DFT results

| formula | space group | system | theory | remark | result |
|---|---|---|---|---|---|
| IrAl | Pm-3m, cubic | Ge diffusing by the vacancy mechanism, on Al's site, paired with a vacancy of Al | PBEsol on r2SCAN geometries | not checked against measurements; an upper bound; activation energies built on it missed their lab check | 3D migration barrier 2.47 eV; highest transition-state energy among the impurity hops, referenced to the ground-state impurity–vacancy complex 1.63 eV |
| diffusion of the interstitial O along the coincidence interface of C54 TiSi2(001) with Ti-terminated TiN(111) | - | matched at 7:19 surface cells, rotated by 4.2°, TiN strained by -3.1% and -3.6%, with a the shortest axis and c the longest | PBEsol | the same calculation in r2SCAN missed its lab check; an idealized interface; not relaxed in its magnetic state; the interface was relaxed in a higher electronic state | ΔEm ([110]) 1.72 eV; in-plane diffusion barrier normal to [110] 1.72 eV; migration barrier along the easiest direction, referenced to bulk 1.36 eV; migration barrier in the easiest direction minus the bulk's, plus the segregation energy -1.36 eV |
| MoC | P-6m2 | Fe migration by the vacancy mechanism, on Mo's site, paired with a vacancy of Mo | optB86b-vdW on r2SCAN geometries | not checked against measurements; activation energies built on it missed their lab check | in-plane migration barrier, (001) plane 3.11 eV; upper bound on the migration barrier for three-dimensional diffusion 3.45 eV; highest transition-state energy among the impurity hops, referenced to the ground-state impurity–vacancy complex 2.56 eV |
| Ni3Si | Pm-3m, cubic | migration of the Ir interstitial | r2SCAN | not checked against measurements | in-plane migration barrier, (100) plane 1.39 eV; 3D migration barrier 1.46 eV; transition-state solution energy of Ir, highest saddle, vs. elemental bulk Ir 5.35 eV |
| Hf | P63/mmc, hexagonal | Mn diffusing by the vacancy mechanism, on Hf's site, paired with a vacancy of Hf | optB86b-vdW on r2SCAN geometries | not checked against measurements | in-plane migration barrier, (001) plane 0.86 eV; upper bound on the migration barrier for three-dimensional diffusion 0.95 eV; highest transition-state energy among the impurity hops, referenced to the ground-state impurity–vacancy complex 0.86 eV; solute–vacancy binding energy (positive = attractive) -0.03 eV |
| RhSi | Pnma, orthorhombic | In diffusing by the vacancy mechanism, on Si's site, paired with a vacancy of Si, axes b < a < c | optB86b-vdW on r2SCAN geometries | not checked against measurements; activation energies built on it missed their lab check | migration barrier Em (∥ [010]) 1.28 eV; upper bound on the migration barrier for three-dimensional diffusion 2.42 eV; highest transition-state energy among the impurity hops, referenced to the ground-state impurity–vacancy complex 0.63 eV |
| diffusion of the pair of substitutional Al and a vacancy on Si sites along the coincidence interface of tetragonal MoSi2(110) with Ti-terminated TiN(111) | - | matched at 4:9 surface cells, rotated by 0.1°, TiN strained by 0.9% and 0.6% | r2SCAN | this method missed its lab check; an idealized interface | ΔEm ([-111]) 2.07 eV; in-plane diffusion barrier normal to [-111] 2.07 eV; migration barrier along the easiest direction, referenced to bulk 1.47 eV; migration barrier in the easiest direction minus the bulk's, plus the segregation energy 0.62 eV |
| diffusion of the pair of substitutional Co and a vacancy on Cu sites in bulk θ-CuAl2 | - | - | r2SCAN | not checked against measurements | migration energy 2.22 eV |
| diffusion of the Sc vacancy along the coincidence interface of Al3Sc(111) with N-terminated wurtzite AlN(000-1) | - | matched at 4:13 surface cells, rotated by 13.9°, AlN strained by 3.2% and 3.2% | PBEsol | the same calculation in r2SCAN missed its lab check; an idealized interface | ΔEm ([10-1]) 2.67 eV; ΔEm ([-12-1]) 2.92 eV; migration barrier along the easiest direction, referenced to bulk -0.85 eV; migration barrier in the easiest direction minus the bulk's, plus the segregation energy -1.72 eV |
| bixbyite Sc2O3 | - | V_O-mediated F_O diffusion, path: the lowest for long-range travel, charge +3 | PBEsol | the pair may not be bound; not checked against measurements | migration barrier 1.08 eV |
| TiSi2 | Cmcm, orthorhombic | La diffusing by the vacancy mechanism, on Si's site, paired with a vacancy of Si, axes a < c < b | r2SCAN | not checked against measurements; activation energies built on it missed their lab check | migration barrier Em (∥ [100]) 2.38 eV; upper bound on Em for in-plane migration in (010) 2.47 eV; upper bound on the migration barrier for three-dimensional diffusion 3.96 eV; highest transition-state energy among the impurity hops, referenced to the ground-state impurity–vacancy complex 2.38 eV |
| TaN | P-6m2, hexagonal | Na diffusing by the vacancy mechanism, on Ta's site, paired with a vacancy of Ta | optB86b-vdW on r2SCAN geometries | not checked against measurements; a structure wasn't relaxed in its final electronic state; activation energies built on it missed their lab check | in-plane migration barrier, (001) plane 3.00 eV; upper bound on the migration barrier for three-dimensional diffusion 4.43 eV; highest transition-state energy among the impurity hops, referenced to the ground-state impurity–vacancy complex 0.76 eV |